SrMg [Pm-3m], (111) surface, ending in Mg over Sr | r²SCAN | workfunction 2.96 eV
A15 V3Ga [Pm-3n], (110) surface, ending in 2 V over V | r²SCAN | workfunction 3.77 eV
ZnMn2S4 (1 1 1) surface [Fd-3m, #227], terminated by a half layer of Mn, with Zn beneath | r²SCAN | workfunction 4.47 eV
Sr3Al2Sn2 [Immm], (011) surface, ending in half a plane of Sr over Sr and Sn | r²SCAN | workfunction 2.54 eV